Simulation summary

DFT (r2SCAN) gives a CaIrO3-type GeMgO<sub>3</sub>(110) slab (5.4 Å thick) a surface energy γ of 1.3 J m⁻².